| Formula | Symmetry | Case | Method | Remark | Result |
|---|---|---|---|---|---|
| GaSb | F-43m | recoiling Ga atom, bonded to 4 Sb, 144-atom cell at 0 K, kicked along [-1 1 0.2], 43° from pointing at a bonded neighbour, on a line that passes 0.6 Å from the Ga atom 4.3 Å ahead | PBEsol molecular dynamics | not checked against measurements | displacement threshold T_d for residual damage of any type 6.61 eV |
| BN | F4̄3m, cubic | B PKA, bonded to 4 N, 184-atom cell at 0 K, kicked about 3° off [111], 3° from pointing at a bonded neighbour, on a line that passes 0.1 Å from the N atom 1.6 Å ahead | r²SCAN molecular dynamics | not checked against measurements | displacement threshold T_d for residual damage of any type 37.4 eV; displacement threshold energy E_d for creating a Frenkel pair of any atom 37.4 eV |
| GaN | P6₃mc, hexagonal | Ga PKA, wurtzite structure, bonded to 4 N, 192-atom cell at 0 K, kicked about 3° off [11-20], 33° from pointing at a bonded neighbour, on a line that passes 0.2 Å from the Ga atom 3.2 Å ahead | r²SCAN molecular dynamics | not checked against measurements; the pseudopotentials are a few % off in the closest collision | displacement threshold T_d for residual damage of any type 70.8 eV; displacement threshold energy E_d for creating a Frenkel pair of any atom 70.8 eV |
| InGaAs2 | - | recoiling Ga atom, CuAu-ordered zinc blende structure, bonded to 4 As, 144-atom cell at 0 K, kicked along [0.33 -1 -0.5], 25° from pointing at a bonded neighbour, on a line that passes 1.0 Å from the As atom 2.3 Å ahead | r²SCAN molecular dynamics | not checked against measurements; the damage lies in a narrow window, as a stronger kick left none | displacement threshold T_d for residual damage of any type 11.4 eV; displacement threshold energy E_d for creating a Frenkel pair of any atom 23.7 eV |
| InGaZnO₄ | - | O PKA, layered, Ga/Zn-ordered structure, axes b < a < c, bonded to 2 Ga and 2 Zn, 182-atom cell at 0 K, kicked about 3° off [010], 33° from pointing at a bonded neighbour, on a line that passes 0.2 Å from the O atom 3.3 Å ahead | r²SCAN molecular dynamics | this method missed its lab check in oxides; may be off, as a trajectory didn't conserve energy well; may depend on the k-points and the cell's size | displacement threshold T_d for residual damage of any type 16.4 eV; displacement threshold energy E_d for creating a Frenkel pair of any atom 16.4 eV |
| HfO₂ | - | Hf PKA, monoclinic baddeleyite structure, axes a < b < c, β = 99°, bonded to 7 O, 192-atom cell at 0 K, kicked along [-0.6 -0.44 1], 25° from pointing at a bonded neighbour, on a line that passes 0.9 Å from the O atom 2.0 Å ahead | r²SCAN molecular dynamics | this method missed its lab check in oxides; may be off, as a trajectory didn't conserve energy well; the damage lies in a narrow window, as a stronger kick left none | displacement threshold T_d for residual damage of any type 16.4 eV |